DFT results

r2SCAN+rVV10 predicts that tetragonal Zr3GeO8 (101) deposited on α-Al (111), which rearranged (remark: this method missed its lab check) has a static permittivity of the film's bulk crystal along the normal of 24.4 and an electronic permittivity of the film's bulk crystal along the normal of 4.86.